Computed values

With HSE06, we obtain for Zr₄N₃O (Cmmm) a volume of 12 Å^3/atom.
With EAM (force field), we obtain for hcp elemental ruthenium ([0001] axis strained uniaxially by -1.5%) (remark: without LO-TO splitting) an ω_max(Γ) of 299 cm^-1.
With PET-MAD-S 1.6+D3(BJ) (machine-learned potential), we obtain for CsK₂Rb₂F₅ (C2/m) an arithmetic mean of the Voigt and Reuss shear moduli of 14.40 GPa, a modulus of elasticity (Hill average) of 37.65 GPa, a highest Γ-point phonon frequency of the simulation cell of 256.4 cm^-1, a mixing enthalpy with respect to C2/m CsRb₄F₅ and C2/m CsK₄F₅ of 2.475 meV per atom, a ν (Hill average) of 0.308 and a polycrystalline P-wave velocity of 3.740 km/s.
Calculations on BaAu₂Ga₂ (I4/mmm) with HSE06 yield an electronic density of states near the Fermi level (within about 0.2 eV) of 0.467 states/eV per atom.